Compound, Symmetry, System, Functional, Remark, Result
hexagonal Cr₅BSi₃, No. 193, "Nb(Cr) defect (8-fold site), 1 in 20", GGA-PBEsol, doubtful, M_tot per cell 6.892 Bohr magnetons
monoclinic YHOS(010) surface, No. 11, 7.7 Å film, DFT-LDA, -, electron affinity χ 2.47 eV
trigonal Mg₃Y₃IrAgCu, No. 143, "V(Mg)× defect, 27-atom cell", GGA-PBEsol, -, "near-Fermi-level density of states (DOS, window half-width ≈ 0.4 eV) 0.745 states/eV per atom"
cubic Ta-Ni-Ga compound TaNi₂Ga(110) surface, No. 225, 10.4 Å film, GGA-PBEsol, -, calculated E_gap 0.00 eV
orthorhombic AlSiP₃(001) surface, No. 62, 12.1 Å film, DFT-LDA, -, electron affinity χ 4.88 eV
alpha-nickel molybdate, -, "W(Mo) defect (site 1 of 2), 12.5% W", r²SCAN, -, M_tot per cell 16 Bohr magnetons; highest spin moment of any atom 1.662 Bohr magnetons
Sc5Co, C2/m, "(100) surface, 15.2 Å film", HSE, -, calculated E_gap 0.00 eV
MgPbSe2, P-1, "neutral Se vacancy (next to 2 Mg and 4 Pb), 32-atom cell", HSE, -, calculated largest eigenvalue gap in the neighborhood of the Fermi level 0.922 eV; calculated energy gap between occupied and unoccupied states 0.922 eV
monoclinic Ca-Ga-Al compound Ca₃Ga₄Al₂, No. 12, "Al(Ca)× defect (13-fold site), 27-atom cell, from the pure elements", TM, doubtful: it includes the strain energy of another functional's geometry, E_f 2.06 eV
tetragonal Cu₂SiSe₄(101) surface, No. 121, 4.7 Å film, r2SCAN+SOC, -, calculated E_gap 0.00 eV
orthorhombic Ca-Ir-Al-Ga compound Ca₆Ir₆AlGa₂, No. 71, -, r²SCAN, -, D_calc 8.438 g cm⁻³; mean NN distance 2.718 Å; a 5.695 Å; lattice constant b 8.984 Å; lattice constant c 12.00 Å; mean separation ⟨d⟩ between gallium and its 4 closest neighbors 2.541 Å
CaPd2Zn2, I4/mmm, "neutral Zn vacancy (4-fold site), 30-atom cell, from the pure elements", GGA-PBEsol, -, E_f 1.23 eV
β-aluminum titanate, -, "Ni(Al) defect, 25% Ni", LDA+U, -, M_tot per cell 1 Bohr magnetons; highest spin moment of any atom 1.080 Bohr magnetons
RbKSb2S4, C2, "Ge substituting for Sb (site 2 of 2), 1 in 8", SevenNet-l3i5 (machine-learned potential), -, substitution energy 0.02 eV
orthorhombic scandium(III) sulfide, No. 70, "Sb(S) defect (site 2 of 2), 1 in 24", TM, doubtful: it includes the strain energy of another functional's geometry, substitution energy 3.71 eV
Mn2As2O7, C2/m, "(110) surface, 10.4 Å film", r2SCAN+rVV10, not the ground state; doubtful: the result may have an error that comes from the set-up or the analysis, highest spin moment of any atom 4.405 Bohr magnetons
monoclinic zirconium nickel germanide (Zr₂NiGe₂), No. 12, "Co(Ni) defect, 1 in 6", r²SCAN, -, a 9.882 Å; lattice constant b 3.959 Å; lattice constant c 9.705 Å; average of the 4 shortest interatomic distances from the doping site 2.371 Å; relative variation of the volume per atom -0.080 %
monoclinic rubidium tin trichloride, No. 11, -, MACE-MPA-0+D3(BJ) (machine-learned potential), -, mean atomic volume 32.6 Å^3/atom
rhombohedral Sn₃PtS₇Te, No. 160, -, HSE, -, a 7.575 Å; lattice constant c 17.59 Å
FeIr6Pt, P4/mmm, "neutral Ir vacancy (next to 8 Ir and 4 Pt), 32-atom cell", PBEsol+DMFT, -, long-time d-shell moment in the paramagnet (maximum over sites) 1.416 Bohr magnetons; largest instantaneous d-electron local moment 2.262 Bohr magnetons
hexagonal Na₃Ba₃AsSb₂, No. 189, -, r²SCAN, -, directionally averaged hole effective mass (harmonic mean) 0.305 m0
tetragonal ordered LiIn₀.₅Al₀.₅Se₂, No. 121, "V(In)× defect, 40-atom cell", HSE, -, calculated energy gap between occupied and unoccupied states 1.126 eV; M_tot per cell 1 Bohr magnetons; highest spin moment of any atom 0.281 Bohr magnetons
SrZnSn2, P21/m, "(010) surface, 11.3 Å film", HSE, -, "near-Fermi-level density of states (DOS, window half-width ≈ 0.2 eV) 0.342 states/eV per atom"
tetragonal Ir-Cu compound Ir₈Cu(100) surface, No. 139, 4.0 Å film, BEEF-vdW, -, "near-Fermi-level density of states (DOS, window half-width ≈ 0.2 eV) 1.278 states/eV per atom"
orthorhombic rubidium lead oxide (Rb₂PbO₃), No. 62, -, DFT-LDA, -, calculated min. direct gap 1.416 eV
BeP2, C2/c, "Rh substituting for P (site 1 of 5), 1 in 16", DFT-LDA, doubtful: it includes the strain energy of another functional's geometry, substitution energy 1.41 eV
monoclinic ordered Sc₃Hf₀.₅Ti₁.₅N₄, No. 8, -, r²SCAN, -, "near-Fermi-level density of states (DOS, window half-width ≈ 0.4 eV) 0.365 states/eV per atom; mixing energy relative to Sc₃Hf₂N₄ and Sc₃Ti₂N₄ in the R3̄m structure 4.074 meV/atom"
MoAsP, P1, -, r²SCAN, -, formation energy -0.38 eV per atom
Mg3NiIn3Ge2, P-62m, "(10-10) surface, 6.3 Å film", r²SCAN, -, mean NN distance 2.754 Å; extent of the slab's atomic coordinates along the surface normal 4.734 Å; minimum interatomic distance 2.701 Å
ordered W₀.₅Mo₀.₅S₁.₅Se₀.₅, -, nanosheet, r²SCAN, -, a 3.214 Å; lattice constant b 5.567 Å; separation of the outermost nuclei along the surface normal 3.265 Å
monoclinic Mg-Ga-Al compound Mg₂GaAl₂, No. 10, -, GGA-PBEsol, -, mean atomic volume 18.6 Å^3/atom
TaNb2MoC2, P3m1, "N substituting for C (next to 6 Nb), 1 in 8", PET-MAD-S 1.6 (machine-learned potential), -, substitution energy -1.04 eV